DFT results

compound & symmetry & theory & remark & result \\
\hline
C$_{24}$H$_{37}$AuCl$_{4}$O$_{10}$ & P$\bar{1}$, #2 & r2SCAN+rVV10 & - & O 2p electron count per atom (filled states) 4.5; occupied O 2p band center relative to the valence band maximum -5.19 eV; Cl 3p electron count per atom (filled states) 5.4; occupied Cl 3p band center relative to the valence band maximum -2.89 eV \\
Cs$_{2}$CuCdBr$_{5}$ & Cmc2$_{1}$, #36 & r2SCAN+rVV10 & - & distance between the nearest copper and bromine atoms 2.37 Å; distance between the nearest cadmium and bromine atoms 2.66 Å; distance between the nearest cesium and bromine atoms 3.49 Å \\
Th$_{6}$Mg$_{23}$ & Fm$\bar{3}$m, #225 & r2SCAN & metallic, and in good metals electrons carry most of the heat & B/G 1.59; compressional wave velocity 4.38 km/s; transverse elastic wave velocity v$_{t}$ 2.56 km/s; Debye sound velocity v$_{D}$ 2.84 km/s; Debye temperature T$_{D}$ 289 K; κ$_{ph}$,min 0.62 W/mK \\
KSb2O4H2Te2 & R-3 & r2SCAN & - & O 2p electron count per atom (filled states) 5.0; occupied O 2p band center relative to the valence band maximum -5.11 eV; H 1s electron count per atom (filled states) 0.4; occupied H 1s band center relative to the valence band maximum -9.42 eV; Te 5s electron count per atom (filled states) 1.9; occupied Te 5s band center relative to the valence band maximum -10.98 eV \\
sodium tetraselenide & I$\bar{4}$2d, #122 & r2SCAN+rVV10 & - & C$_{11}$ 37.7 GPa; C$_{12}$ 14.2 GPa; C$_{13}$ 17.8 GPa; C$_{33}$ 31.9 GPa; C$_{44}$ 10.3 GPa; C$_{66}$ 9.2 GPa \\
NiMn$_{2}$O$_{8}$ & P$\bar{3}$, #147 & GW (G0W0 from r2SCAN) & - & theoretical energy gap 2.27 eV \\
C$_{14}$H$_{13}$N$_{5}$O$_{2}$S & P$\bar{1}$, #2 & r2SCAN+rVV10 & - & distance between the nearest carbon and hydrogen atoms 1.08 Å; distance between the nearest oxygen and nitrogen atoms 1.22 Å; distance between the nearest carbon and nitrogen atoms 1.31 Å; shortest N–N bond length 1.36 Å; shortest C–C bond length 1.38 Å; distance between the nearest carbon and sulfur atoms 1.74 Å \\
Ra(OH)At·4H2O & P-1 & r2SCAN+rVV10 & - & distance between the nearest oxygen and hydrogen atoms 0.97 Å; distance between the nearest hydrogen and astatine atoms 2.69 Å; distance between the nearest radium and oxygen atoms 2.83 Å \\
LaPd$_{2}$Cu & R$\bar{3}$m, #166 & r2SCAN & - & plasma frequency 4.60 eV; RMS Fermi velocity 6.10 ×10⁵ m/s; resistivity–mean free path product (ρλ) 14.8 ×10⁻¹⁶ Ω m²; ħω_p,min 3.53 eV; largest principal plasma frequency 5.05 eV; best-axis ρλ 12.6 ×10⁻¹⁶ Ω m² \\
Ag(C6H6N4)(PF6) & P-1 & r2SCAN+rVV10 & - & convex hull distance ΔE$_{hull}$ 193 meV per atom; atomization energy per atom 4.66 eV/atom; calculated density 2.54 g/cm^3 \\
W$_{2}$Ru$_{3}$Ga & P4/mmm, #123 & r2SCAN & - & absorption cross section per unit volume of a small sphere in water from 400 to 700 nm 9.1 μm²/μm³; absorption cross section per unit volume of a small sphere in water from 700 to 1350 nm 4.7 μm²/μm³ \\
C$_{24}$H$_{30}$Ho$_{2}$O$_{18}$P$_{6}$ & P$\bar{1}$, #2 & r2SCAN+rVV10 & - & distance between the nearest hydrogen and oxygen atoms 0.99 Å; distance between the nearest hydrogen and carbon atoms 1.08 Å; shortest C–C bond length 1.39 Å; distance between the nearest phosphorus and oxygen atoms 1.51 Å; distance between the nearest holmium and oxygen atoms 2.17 Å \\
GaTi$_{4}$Se$_{4}$S$_{4}$ & F$\bar{4}$3m, #216 & r2SCAN & - & EFG V$_{zz}$ (Ga) 0.00 ×10²¹ V/m²; EFG V$_{zz}$ (Ti) 1.69 ×10²¹ V/m²; η$_{Q}$(Ti) 0.02; magnitude of the Ti quadrupole coupling constant 10.1 MHz; highest-frequency Ti NQR line 2.16 MHz; EFG V$_{zz}$ (Se) 17.5 ×10²¹ V/m² \\
Mg$_{2}$Ni$_{6}$C & P4/mmm, #123 & r2SCAN & - & atomic volume 11.1 Å^3/atom \\
NiPt$_{3}$Al$_{4}$ & R3, #146 & r2SCAN & - & theoretical band gap including spin-orbit coupling 0.00 eV \\
Ti$_{2}$Te$_{3}$ & C2/m, #12 & r2SCAN & - & C$_{44}$ 35.6 GPa; C$_{55}$ 29.6 GPa; C$_{66}$ 39.7 GPa; C$_{15}$ 1.1 GPa; C$_{25}$ -2.6 GPa; C$_{35}$ -7.8 GPa \\